Computed values

At the GGA-PBEsol level, a slab model of the (110) surface of Au (~9 Å thick, outermost Au replaced by Ag) shows a substituent–host NN distance in the slab of 2.802 Å.
According to GGA-PBEsol, a slab model of the (110) surface of NbO (niobium oxide) (~8 Å thick, outermost Nb replaced by W) (remark: doubtful: the result may have an error that comes from the set-up or the analysis) has a substituent–host NN distance in the slab of 2.106 Å.
According to GGA-PBEsol, a slab model of the (110) surface of Hf2Au intermetallic (~9 Å thick, outermost Au replaced by Zn) (remark: doubtful) has a substituent–host NN distance in the slab of 2.914 Å.
According to GGA-PBEsol, a slab model of the (001) surface of AgCl (silver chloride) (~11 Å thick, outermost Ag replaced by K) has a substituent–host NN distance in the slab of 2.731 Å.
At the GGA-PBEsol level, a slab model of the (0001) surface of Ni2In3 intermetallic (~10 Å thick, outermost In replaced by Au) (remark: doubtful) shows a substituent–host NN distance in the slab of 2.525 Å.